| crystal | space group | system | functional | remark | calculated electronic band gap [eV] | expt. |
|---|---|---|---|---|---|---|
| hexagonal LaFBr2 | P63/mmc, No. 194 | - | PBEsol+D3(BJ) | doubtful: it relaxed to a cell whose proportions differ from the given one's by over 8% | 3.4 | - |
| trigonal Bi4As2Se3 | P-3m1, No. 164 | uniaxially strained by +0.75% along [1-100] | r²SCANh | - | 0.9 | - |
| tetragonal PdRhAs | P4/nmm, No. 129 | uniaxial ε_[100] = +1.6%, ε_⊥ = 0 | HSE | - | 0.0 | - |
| cubic NiRuMo2Si2 | F-43m, No. 216 | - | optPBE-vdW | - | 0.0 | - |
| rhombohedral BiKSTe | R3m, No. 160 | R3m ordered phase, 33% dissimilar pairs | HSE | doubtful: a label or description may not fit the structure that was computed | 2.0 | - |
| chalcopyrite AlCuS2 | - | - | sX-LDA | - | 3.3 | band gap = 3.5 eV (chalcopyrite) |
| tetragonal RhMn4Nb5 | P4/mmm, No. 123 | - | revTPSS | - | 0.0 | - |
| VRh6In | P4/mmm | - | GGA-PBEsol | - | 0.0 | - |
| tetragonal ordered Ga0.5Al0.5Sb | P-4m2, No. 115 | P-4m2 ordered phase, 67% dissimilar pairs | TASK | - | 1.1 | - |
| monoclinic C6H6S6 | P21/c, No. 14 | uniaxially strained by +0.8% along [010] | HSE06+D3 | - | 3.5 | - |
| rhombohedral NaNCO | R3m, No. 160 | - | HSE06@PBE | - | 5.9 | - |
| MnFePtNi | Pmmm | -0.75% biaxial strain in the (001) plane | GGA-PBEsol | - | 0.0 | - |
| trigonal Pb3Pt3Se5Te | P3m1, No. 156 | - | DFT-LDA | - | 0.0 | - |
| Ti8Co7Ir | I4/mmm | at 16 GPa | HSE | - | 0.0 | - |
| COSe | R3m | +3% biaxial strain in the (10-10) plane | DD-r²SCANH | - | 7.6 | - |
| trigonal Zn3Hg3SSe5 | P3m1, No. 156 | +2.4% (0001) biaxial strain | HSE12s | - | 0.7 | - |
| tetragonal CdBaAsF | P4/nmm, No. 129 | uniaxially strained by +1.5% along [001] | GGA-PBEsol | - | 1.0 | - |
| rhombohedral GeBiTe3 | R-3, No. 148 | cell parameters taken from SiBiTe3 | DFT-LDA | - | 0.4 | - |
| rock-salt TlCl | Fm-3m, No. 225 | -1% (110) biaxial strain | GAM | - | 2.6 | unstrained TlCl (Pm-3m): band gap = 3.22 eV (indirect) |
| monoclinic Ag5Y | C2/m, No. 12 | - | HISS+SOC | - | 0.0 | - |
| tetragonal Rh2BaB2 | I4/mmm, No. 139 | - | MS-PBEl | - | 0.0 | - |
| TiPdGe | P-62m | - | AM05 | - | 0.0 | - |
| orthorhombic Cu2Cd3O5 | Immm, No. 71 | cell parameters taken from Ca3Cu2O5 | GGA-PBEsol | - | 0.0 | - |
| trigonal Li2SiF6 | P321, No. 150 | - | HSE | - | 11.0 | - |
| Os4Pt5 | I4/mmm | - | TM | - | 0.0 | - |
| Cu6Si2O7 | P2/c | - | evGW0@r²SCAN | - | 1.4 | - |
| Rb2NaSbO4 | I-4 | on the lattice of K2NaSbO4 | HSE | doubtful: it relaxed to a cell whose proportions differ from the given one's by over 8% | 4.6 | - |
| trigonal TlY3Mg2 | P-3m1, No. 164 | - | r²SCAN | - | 0.0 | - |
| Hf2ZrSnS8 | P2/m | - | rev-vdW-DF2 | - | 0.2 | - |
| Ti2Sn | P63/mmc | +1.2% biaxial strain in the (10-10) plane | r²SCAN+SOC | - | 0.0 | - |
| rhombohedral CBrAs | R3m, No. 160 | - | r²SCANh | - | 3.9 | - |
| orthorhombic Zn4CoMn | Immm, No. 71 | - | HSE | - | 0.0 | - |